DFT results

compound  case  theory  remark  result
isolated neutral He–Si atom pair  state: lowest found, energy reference: free atoms  scalar-relativistic MP2  not checked against measurements  interaction energy (0.05 Å apart) 5836.1 eV; interaction energy (0.07 Å apart) 3752.2 eV; interaction energy (0.1 Å apart) 2258.1 eV; interaction energy (0.125 Å apart) 1595.7 eV; interaction energy (0.15 Å apart) 1177.9 eV; interaction energy (0.2 Å apart) 705.7 eV
isolated neutral Os–Os atom pair  state: lowest found, energy reference: free atoms  scalar-relativistic Hartree-Fock  not checked against measurements  interaction energy (0.45 Å apart) 7598.3 eV; interaction energy (0.5 Å apart) 5337.7 eV; interaction energy (0.6 Å apart) 2694.7 eV; interaction energy (0.7 Å apart) 1472.3 eV; interaction energy (0.8 Å apart) 840.4 eV; interaction energy (0.9 Å apart) 492.6 eV
isolated neutral Kr–Tc atom pair  state: lowest found, energy reference: free atoms  scalar-relativistic ωB97M-V  not checked against measurements  interaction energy (0.7 Å apart) 752.3 eV; interaction energy (0.8 Å apart) 471.7 eV; interaction energy (0.9 Å apart) 301.4 eV; interaction energy (1 Å apart) 193.4 eV; interaction energy (1.1 Å apart) 125.0 eV; interaction energy (1.2 Å apart) 81.98 eV
isolated neutral Pd–Cs atom pair  state: lowest found, energy reference: free atoms  scalar-relativistic MP2  not checked against measurements  interaction energy (1.2 Å apart) 111.3 eV; interaction energy (1.3 Å apart) 70.21 eV; interaction energy (1.4 Å apart) 44.24 eV; interaction energy (1.5 Å apart) 27.58 eV; interaction energy (1.6 Å apart) 16.78 eV; interaction energy (1.8 Å apart) 5.243 eV
isolated neutral O–Ir atom pair  state: lowest found, energy reference: free atoms  scalar-relativistic CCSD(T)  not checked against measurements  interaction energy (0.5 Å apart) 915.8 eV; interaction energy (0.6 Å apart) 496.5 eV; interaction energy (0.7 Å apart) 271.6 eV
an isolated pair of neutral Rh and Hf atoms  lowest electronic state found, relative to the separate atoms  scalar-relativistic Hartree-Fock  not checked against measurements  interaction energy (0.35 Å apart) 10758.8 eV; interaction energy (0.4 Å apart) 7348.0 eV; interaction energy (0.45 Å apart) 5110.8 eV; interaction energy (0.5 Å apart) 3581.8 eV; interaction energy (0.6 Å apart) 1895.2 eV; interaction energy (0.7 Å apart) 1075.1 eV
isolated neutral Re–Re atom pair  state: lowest found, energy reference: free atoms  scalar-relativistic MP2  not checked against measurements; lacks spin-orbit coupling, which matters here; far from CCSD(T), as second order isn't enough  interaction energy (1.5 Å apart) 15.30 eV; interaction energy (1.6 Å apart) 5.191 eV; interaction energy (1.8 Å apart) -5.131 eV; interaction energy (2 Å apart) -9.429 eV
an isolated pair of neutral K and Lu atoms  lowest electronic state found, relative to the separate atoms  scalar-relativistic PBE0  not checked against measurements  interaction energy (0.7 Å apart) 573.5 eV; interaction energy (0.8 Å apart) 349.9 eV; interaction energy (0.9 Å apart) 218.5 eV; interaction energy (1 Å apart) 141.7 eV; interaction energy (1.1 Å apart) 93.86 eV; interaction energy (1.2 Å apart) 63.75 eV
isolated neutral Si–Nb atom pair  state: lowest found, energy reference: free atoms  scalar-relativistic r2SCAN  not checked against measurements  interaction energy (1.1 Å apart) 68.49 eV; interaction energy (1.2 Å apart) 43.14 eV; interaction energy (1.3 Å apart) 27.00 eV; interaction energy (1.4 Å apart) 16.69 eV; interaction energy (1.5 Å apart) 9.961 eV; interaction energy (1.6 Å apart) 5.242 eV
isolated neutral Ca–Mn atom pair  state: lowest found, energy reference: free atoms  scalar-relativistic MP2  not checked against measurements  interaction energy (0.25 Å apart) 5921.2 eV; interaction energy (0.3 Å apart) 3842.2 eV; interaction energy (0.35 Å apart) 2573.9 eV; interaction energy (0.4 Å apart) 1790.6 eV; interaction energy (0.45 Å apart) 1294.0 eV; interaction energy (0.5 Å apart) 965.6 eV
isolated neutral He–Ag atom pair  state: lowest found, energy reference: free atoms  scalar-relativistic CCSD(T)  not checked against measurements  interaction energy (0.3 Å apart) 829.2 eV; interaction energy (0.35 Å apart) 572.8 eV; interaction energy (0.4 Å apart) 402.3 eV; interaction energy (0.45 Å apart) 287.9 eV; interaction energy (0.5 Å apart) 210.0 eV; interaction energy (0.6 Å apart) 118.2 eV
isolated neutral Sb–Ta atom pair  state: lowest found, energy reference: free atoms  scalar-relativistic Hartree-Fock  not checked against measurements; lacks spin-orbit coupling, which matters here  interaction energy (1.1 Å apart) 192.5 eV; interaction energy (1.2 Å apart) 128.5 eV; interaction energy (1.3 Å apart) 86.53 eV; interaction energy (1.4 Å apart) 58.50 eV; interaction energy (1.5 Å apart) 39.70 eV; interaction energy (1.6 Å apart) 26.84 eV
isolated neutral Zr–Au atom pair  state: lowest found, energy reference: free atoms  scalar-relativistic MP2  not checked against measurements  interaction energy (2.2 Å apart) -2.142 eV
isolated neutral La–La atom pair  state: lowest found, energy reference: free atoms  scalar-relativistic CCSD(T)  not checked against measurements  interaction energy (2.6 Å apart) -2.024 eV
isolated neutral Te–Pb atom pair  state: lowest found, energy reference: free atoms  scalar-relativistic PBE0  not checked against measurements; lacks spin-orbit coupling, which matters here  interaction energy (1.2 Å apart) 153.9 eV; interaction energy (1.3 Å apart) 100.4 eV; interaction energy (1.4 Å apart) 65.91 eV; interaction energy (1.5 Å apart) 43.19 eV; interaction energy (1.6 Å apart) 27.93 eV; interaction energy (1.8 Å apart) 10.32 eV
an isolated pair of neutral Fe and Ta atoms  lowest electronic state found, relative to the separate atoms  scalar-relativistic ωB97M-V  not checked against measurements  interaction energy (0.3 Å apart) 10392.3 eV; interaction energy (0.35 Å apart) 6888.0 eV; interaction energy (0.4 Å apart) 4651.9 eV; interaction energy (0.45 Å apart) 3227.7 eV; interaction energy (0.5 Å apart) 2303.7 eV; interaction energy (0.6 Å apart) 1237.3 eV
an isolated pair of neutral O and Mn atoms  lowest electronic state found, relative to the separate atoms  scalar-relativistic r2SCAN  not checked against measurements  interaction energy (0.9 Å apart) 35.19 eV; interaction energy (1 Å apart) 19.33 eV; interaction energy (1.1 Å apart) 9.482 eV; interaction energy (1.2 Å apart) 2.906 eV; interaction energy (1.3 Å apart) -1.227 eV; interaction energy (1.4 Å apart) -3.495 eV
isolated neutral Ba–Re atom pair  state: lowest found, energy reference: free atoms  scalar-relativistic LDA  not checked against measurements  interaction energy (0.4 Å apart) 8759.9 eV; interaction energy (0.45 Å apart) 6072.6 eV; interaction energy (0.5 Å apart) 4361.5 eV; interaction energy (0.6 Å apart) 2402.3 eV; interaction energy (0.7 Å apart) 1377.7 eV; interaction energy (0.8 Å apart) 816.0 eV
isolated neutral Tc–La atom pair  state: lowest found, energy reference: free atoms  scalar-relativistic Hartree-Fock  not checked against measurements  interaction energy (0.35 Å apart) 8996.5 eV; interaction energy (0.4 Å apart) 6211.7 eV; interaction energy (0.45 Å apart) 4480.4 eV; interaction energy (0.5 Å apart) 3317.8 eV; interaction energy (0.6 Å apart) 1879.4 eV; interaction energy (0.7 Å apart) 1087.6 eV
isolated neutral Cu–Ag atom pair  state: lowest found, energy reference: free atoms  scalar-relativistic r2SCAN  not checked against measurements  interaction energy (2.2 Å apart) -1.844 eV
isolated neutral C–P atom pair  state: lowest found, energy reference: free atoms  scalar-relativistic CCSD(T)  not checked against measurements  interaction energy (0.3 Å apart) 972.0 eV; interaction energy (0.35 Å apart) 674.1 eV; interaction energy (0.4 Å apart) 478.1 eV; interaction energy (0.45 Å apart) 347.1 eV; interaction energy (0.5 Å apart) 258.0 eV; interaction energy (0.6 Å apart) 152.5 eV
an isolated pair of neutral Ag and Sb atoms  lowest electronic state found, relative to the separate atoms  scalar-relativistic MP2  not checked against measurements  interaction energy (2.2 Å apart) -0.765 eV; interaction energy (2.4 Å apart) -1.414 eV
an isolated pair of neutral Ni and Pb atoms  lowest electronic state found, relative to the separate atoms  scalar-relativistic CCSD(T)  not checked against measurements; lacks spin-orbit coupling, which matters here; less sure, as one determinant describes the pair poorly  interaction energy (1.2 Å apart) 77.27 eV; interaction energy (1.3 Å apart) 48.92 eV; interaction energy (1.4 Å apart) 31.19 eV; interaction energy (2.2 Å apart) -1.686 eV
an isolated pair of neutral Rb and Hf atoms  lowest electronic state found, relative to the separate atoms  scalar-relativistic r2SCAN  not checked against measurements; lacks spin-orbit coupling, which matters here  interaction energy (3 Å apart) -0.242 eV